Sm2Te4O11 (space group C2/c) by r2SCAN shifted to the HSE06 gap -> principal refractive index at 589 nm (axis inclined 46° to c) 1.99, refractive index along the b axis at 589 nm 2.13, n (λ = 589 nm, E at 30° to a) 2.24
Ag3InAl2Se6 (silver indium aluminum selenide) (space group I-4) by r2SCAN+rVV10 shifted to the HSE06 gap -> n⊥c (λ = 589 nm) 2.86, nc(589 nm) 2.77
Zr2(AsO4)2(SO4) (space group Cc) by r2SCAN shifted to the HSE06 gap -> n (λ = 589 nm, E at 52° to a) 1.66, principal refractive index at 589 nm (axis inclined 17° to c) 1.68, refractive index along the b axis at 589 nm 1.68
KAcZnS3 (potassium actinium zinc sulfide) (space group P2_1/m) by r2SCAN+rVV10 shifted to the HSE06 gap -> n (λ = 589 nm, E at 39° to a) 2.06, principal refractive index at 589 nm (axis inclined 49° to c) 2.20, refractive index along the b axis at 589 nm 2.20